DFT results

trigonal ordered WS₁.₂₅Se₀.₇₅ (P3m1) by HISS -> theoretical smallest direct gap 0.867 eV